rock-salt LiF(100)/rhombohedral YOF(0001) was studied in r2SCAN+rVV10, where its interface separation energy equals 0.351 J m-2, its smallest cross-interface atomic separation equals 1.93 Å and its interfacial dipole equals -0.507 eV.